Simulation summary

Formula & Space group & System & observed & Method & Remark & Result \\
\hline
PbNbCSn & R3m & - & - & r2SCAN+rVV10 & - & DOS near EF (about ±0.2 eV) 0.463 states/eV per atom; ⟨vF⟩ 6.843 10⁵ m/s \\
PdPtSi2 & Pmn21 & ε_[100] = +1.2%, uniaxial & - & GGA-PBEsol & - & DOS near EF (about ±0.2 eV) 0.226 states/eV per atom; strain energy 0.788 meV atom⁻¹; uniaxial normal stress (compression negative) 1.395 GPa \\
TiOCl & - & nanosheet, biaxial in-plane strain ε = -2.4% & - & DFT-LDA & - & DOS near EF (about ±0.2 eV) 0.445 states/eV per atom; strain energy 12.32 meV atom⁻¹; average in-plane stress (tensile positive) -4.176 N/m \\
B2 CoAl & Pm-3m & - & - & DFT-LDA & - & DOS near EF (about ±0.2 eV) 0.392 states/eV per atom; ħω_p (directional average) 4.201 eV; directionally averaged resistivity–mean free path product 16.14 10⁻¹⁶ Ω m² \\
NiSi & Pmmn & (100) plane strained biaxially by -2.4% & - & GGA-PBEsol & - & DOS near EF (about ±0.2 eV) 0.280 states/eV per atom; ⟨vF⟩ 5.699 10⁵ m/s; strain energy 6.822 meV atom⁻¹; mean in-plane stress σ∥ (positive = tensile) -3.621 GPa \\
Ru2CeSi2 & I4/mmm & -1.5% biaxial strain in (001), no Poisson relaxation & - & r²SCAN & - & DOS near EF (about ±0.2 eV) 1.036 states/eV per atom; strain energy 10.76 meV atom⁻¹; mean in-plane stress σ∥ (positive = tensile) -6.685 GPa \\
Pd5Ge2Si3 & C2/m & at 2 GPa & - & r2SCAN+SOC & doubtful: the average over energy may be far from the value at the Fermi level itself, and can even change the other way & DOS near EF (about ±0.2 eV) 0.304 states/eV per atom \\
Mo2NbTi & Imm2 & (001) plane strained biaxially by -2.25% & - & r²SCAN & - & DOS near EF (about ±0.2 eV) 0.734 states/eV per atom \\
WMoSi4 & C2/m & - & - & r²SCAN & - & DOS near EF (about ±0.2 eV) 0.071 states/eV per atom \\
SnIn3Au4 & Pmm2 & - & - & GGA-PBEsol & doubtful: the k-mesh, or the interpolation on it, may be too coarse & DOS near EF (about ±0.2 eV) 0.310 states/eV per atom \\
Mn2CoFeB4 & Pm & - & - & DFT-LDA & - & DOS near EF (about ±0.2 eV) 0.602 states/eV per atom; spin polarisation near the Fermi level -33.21 %; highest spin magnetic moment among all atomic sites 1.422 μ_B \\
CdCa2Sb & Amm2 & - & - & LAK & - & DOS near EF (about ±0.2 eV) 0.220 states/eV per atom; ⟨vF⟩ 5.638 10⁵ m/s \\
CoPt3GeSi3 & Pm & -1.5% biaxial strain in (001), no Poisson relaxation & - & r²SCAN & - & DOS near EF (about ±0.2 eV) 0.262 states/eV per atom; strain energy 9.593 meV atom⁻¹; mean in-plane stress σ∥ (positive = tensile) -7.223 GPa \\
Ba2FeI6 & Fm-3m & - & - & GGA-PBE & - & DOS near EF (about ±0.2 eV) 0.766 states/eV per atom; spin polarisation near the Fermi level -85.73 %; highest spin magnetic moment among all atomic sites 3.271 μ_B \\
Ag2LiH6 & P321 & +3% biaxial strain in (10-10), no Poisson relaxation & - & DFT-LDA & - & DOS near EF (about ±0.2 eV) 0.111 states/eV per atom; strain energy 5.142 meV atom⁻¹; mean in-plane stress σ∥ (positive = tensile) 3.083 GPa \\
Pd2NiSn & Pmmn & - & - & TPSS & - & DOS near EF (about ±0.2 eV) 0.491 states/eV per atom \\
InTi3N4 & Pm-3m & - & - & GGA-PBE & - & DOS near EF (about ±0.2 eV) 0.481 states/eV per atom; isotropic shear modulus μ (Hill approximation) 139.0 GPa; VRH-averaged elastic modulus E 349.0 GPa; stiffness matrix element C11 425.6 GPa; stiffness matrix element C12 143.4 GPa; stiffness matrix element C44 137.7 GPa \\
ε-Fe & - & ε_[11-20] = +3%, uniaxial & - & PW91 & doubtful & DOS near EF (about ±0.2 eV) 1.307 states/eV per atom; ⟨vF⟩ 3.467 10⁵ m/s; strain energy 12.17 meV atom⁻¹; uniaxial normal stress (compression negative) 12.11 GPa \\
LaFeO3 & R-3c & at 8 GPa & LaFeO3 (Pnma) at ambient pressure: ordered moment 4.6 μB (for Fe) & GGA-PBEsol & - & DOS near EF (about ±0.2 eV) 0.531 states/eV per atom; spin polarisation near the Fermi level -65.67 %; highest spin magnetic moment among all atomic sites 2.390 μ_B \\
Co3Rh3MoTi & P4mm & +1.6% biaxial strain in (001), no Poisson relaxation & - & GGA-PBE & - & DOS near EF (about ±0.2 eV) 0.873 states/eV per atom \\
ZnMg2Li & Fm-3m & - & - & r²SCAN & - & DOS near EF (about ±0.2 eV) 0.238 states/eV per atom; ⟨vF⟩ 11.50 10⁵ m/s \\
ScAl2 & Fd-3m & on the lattice of ScCo2 & - & r²SCAN & - & DOS near EF (about ±0.2 eV) 0.528 states/eV per atom \\
PtSn4-type Sn4Ir & - & - & - & GGA-PBE & - & DOS near EF (about ±0.2 eV) 0.415 states/eV per atom \\
Zn3Ni3Ge2 & Pm & - & - & GGA-PBEsol & - & DOS near EF (about ±0.2 eV) 0.386 states/eV per atom \\